Computed values

K3Sc3Se2STe3 (Cm), -0.8% uniaxial strain along [100]
functional: PET-OMat-S (machine-learned potential)
volume: 29.0 Å³ per atom

Rb3TlSi2Se6 (P1)
functional: PBEsol
bulk modulus: 13 GPa